[rev-vdW-DF2] substitutional Ru at the Ni site 0.7 Å below the Si-terminated NiSi₂(111) surface (remark: this method missed its lab check on pure metals): substitution energy of Ru for Ni relative to solid Ru and ferromagnetic bulk Ni = -0.05 eV, solute segregation energy (zero at the corresponding site 3.8 Å deep, negative where this site is more stable) = 0.21 eV
[PBEsol on r2SCAN geometries] Au at an Ru site in a-Ru₅₀Ta₅₀, average over sites (remark: not checked against measurements; a learned potential made the glass; only 2 sites gave a value): substitution energy relative to bulk Au and bulk Ru = 0.43 eV
[BEEF-vdW on rescaled rev-vdW-DF2 geometries] Zn in place of one Si atom in the top plane of the Si-terminated hexagonal MoSi2(10-11) surface (remark: the same calculation in rev-vdW-DF2 missed its lab check on pure metals): substitution energy of Zn for Si relative to bulk Zn and bulk Si = 0.63 eV, solute segregation energy (zero at the corresponding site 4.5 Å deep, negative where this site is more stable) = -0.36 eV
[rev-vdW-DF2] CsCl-type RuSi(110) slab with one Hf-for-Si substitution 2.1 Å below its Ru/Si-terminated surface (remark: this method missed its lab check on pure metals): substitution energy of Hf for Si relative to bulk Hf and bulk Si = -0.55 eV, solute segregation energy (zero at the corresponding site 4.2 Å deep, negative where this site is more stable) = -0.09 eV
[rev-vdW-DF2] Pt in place of one Ir atom in the top plane of the Ir(111) surface (remark: this method missed its lab check on pure metals): substitution energy of Pt for Ir relative to bulk Pt and bulk Ir = -0.34 eV, solute segregation energy (zero at the corresponding site 4.4 Å deep, negative where this site is more stable) = -0.55 eV
[r²SCAN] Al on Ta's site in amorphous Ta50N32O18, mean over sites (remark: not checked against measurements; a learned potential made the glass): substitution energy relative to bulk Al and bulk Ta = 0.18 eV
[rev-vdW-DF2] Cl in place of one Si atom 0.4 Å below the Sc-terminated ScSi(010) surface, axes c < a < b, Cl relaxes off the site (remark: this method missed its lab check on pure metals): substitution energy of Cl for Si (Cl referenced to gas-phase HCl minus ½ H₂, Si to solid Si) = -1.13 eV
[r2SCAN+rVV10 on rescaled rev-vdW-DF2 geometries] Si-terminated C49-TiSi₂(021) with one Ti atom 4.2 Å below the surface replaced by Pt, axes a < c < b (remark: the same calculation in rev-vdW-DF2 missed its lab check on pure metals; the real surface would probably be partly covered by its own adatoms): substitution energy of Pt for Ti relative to bulk Pt and bulk Ti = 2.77 eV, solute segregation energy (zero at the corresponding site 4.5 Å deep, negative where this site is more stable) = 0.19 eV
[BEEF-vdW on rescaled rev-vdW-DF2 geometries] Ta substituting for one Rh atom at a depth of 5.2 Å in Rh(110) (remark: the same calculation in rev-vdW-DF2 missed its lab check on pure metals): substitution energy of Ta for Rh relative to bulk Ta and bulk Rh = -2.13 eV
[r2SCAN+rVV10 on rescaled rev-vdW-DF2 geometries] Si-terminated NbSi₂(101̄2) slab with P substituted at one Si site 4.1 Å below the surface (remark: the same calculation in rev-vdW-DF2 missed its lab check on pure metals): substitution energy E_sub with PH₃ gas minus 3/2 H₂ as the P reservoir and solid Si as the Si reservoir = -0.39 eV
[BEEF-vdW on rescaled rev-vdW-DF2 geometries] Mg substituting for one Si atom in the top layer of the Ni/Si-terminated NiSi(111) surface, indexed with b < a < c (remark: the same calculation in rev-vdW-DF2 missed its lab check on pure metals): substitution energy of Mg for Si relative to bulk Mg and bulk Si = -0.26 eV, solute segregation energy (zero at the corresponding site 4.9 Å deep, negative where this site is more stable) = -0.82 eV
[rev-vdW-DF2] Al-terminated Al₃Ti(110) slab with C substituted at one Al site 1.1 Å below the surface, C shifts off the site during geometry optimization (remark: this method missed its lab check on pure metals): formation energy of substitutional C at the Al site with respect to CH₄(g) − 2 H₂(g) and Al(s) = 3.23 eV, solute segregation energy (zero at the corresponding site 4.0 Å deep, negative where this site is more stable) = 0.10 eV
[r2SCAN+rVV10 on rescaled rev-vdW-DF2 geometries] one W atom filling a single Co vacancy 4.1 Å beneath the Al/Co-terminated (110) facet of CoAl (remark: the same calculation in rev-vdW-DF2 missed its lab check on pure metals; the slab may have a lower magnetic state): substitution energy of W for Co relative to solid W and ferromagnetic bulk Co = 3.27 eV
[r2SCAN+rVV10 on rescaled rev-vdW-DF2 geometries] Al/Ni-terminated NiAl(110) with one Al atom 4.2 Å below the surface replaced by Ta (remark: the same calculation in rev-vdW-DF2 missed its lab check on pure metals): substitution energy of Ta for Al relative to bulk Ta and bulk Al = 1.47 eV
[r²SCAN] P at an Ta site in a-TaN, average over sites (remark: not checked against measurements; a learned potential made the glass): substitution energy relative to bulk P and bulk Ta = 2.68 eV
[r2SCAN+rVV10 on rescaled rev-vdW-DF2 geometries] B_Mo in the outermost atomic layer of Mo(111) (remark: the same calculation in rev-vdW-DF2 missed its lab check on pure metals): substitution energy E_sub with BH₃ gas minus 3/2 H₂ as the B reservoir and solid Mo as the Mo reservoir = -1.27 eV, solute segregation energy (zero at the corresponding site 5.2 Å deep, negative where this site is more stable) = -2.68 eV
[r2SCAN+rVV10 on rescaled rev-vdW-DF2 geometries] Ag in place of one Co atom 3.0 Å below the Co/Si-terminated CoSi(100) surface (remark: the same calculation in rev-vdW-DF2 missed its lab check on pure metals; the slab may have a lower magnetic state; the clean slab may be magnetic): substitution energy of Ag for Co relative to solid Ag and ferromagnetic bulk Co = 2.69 eV
[RPBE on r2SCAN geometries] Ta at an Mo site in a-MoN, average over sites (remark: not checked against measurements; a learned potential made the glass): substitution energy relative to bulk Ta and bulk Mo = -1.05 eV
[rev-vdW-DF2] substitutional W at the Cu site 1.0 Å below the Al-terminated θ-CuAl₂(001) surface (remark: this method missed its lab check on pure metals): substitution energy of W for Cu relative to bulk W and bulk Cu = 1.28 eV, solute segregation energy (zero at the corresponding site 3.5 Å deep, negative where this site is more stable) = -0.68 eV
[RPBE on rescaled rev-vdW-DF2 geometries] bromine substituting for a single silicon atom 0.6 Å beneath the nickel-terminated (100) surface of delta-Ni₂Si, lattice constants ordered b < a < c, bromine displaced from the site upon relaxation (remark: the same calculation in rev-vdW-DF2 missed its lab check on pure metals; the clean slab may be magnetic): substitution energy of Br for Si (Br referenced to gas-phase HBr minus ½ H₂, Si to solid Si) = 0.67 eV
[rev-vdW-DF2] Si in place of one Co atom in the top plane of the Co/Si-terminated CoSi2(110) surface (remark: this method missed its lab check on pure metals): substitution energy of Si for Co relative to solid Si and ferromagnetic bulk Co = 0.60 eV, solute segregation energy (zero at the corresponding site 3.8 Å deep, negative where this site is more stable) = -1.38 eV
[BEEF-vdW on rescaled rev-vdW-DF2 geometries] C in place of one Ta atom 1.3 Å below the Al-terminated Al3Ta(110) surface, C relaxes off the site (remark: the same calculation in rev-vdW-DF2 missed its lab check on pure metals): formation energy of substitutional C at the Ta site with respect to CH₄(g) − 2 H₂(g) and Ta(s) = 4.55 eV, solute segregation energy (zero at the corresponding site 4.0 Å deep, negative where this site is more stable) = -0.07 eV
[rev-vdW-DF2] Ta in place of one Ir atom 4.4 Å below the Al/Ir-terminated IrAl(110) surface (remark: this method missed its lab check on pure metals): substitution energy of Ta for Ir relative to bulk Ta and bulk Ir = 2.89 eV
[r2SCAN+rVV10 on rescaled rev-vdW-DF2 geometries] substitutional P at a top-layer Si site of the Si-terminated PtSi(011) surface, indexed with b < a < c (remark: the same calculation in rev-vdW-DF2 missed its lab check on pure metals): substitution energy E_sub with PH₃ gas minus 3/2 H₂ as the P reservoir and solid Si as the Si reservoir = -0.21 eV, solute segregation energy (zero at the corresponding site 5.1 Å deep, negative where this site is more stable) = -1.10 eV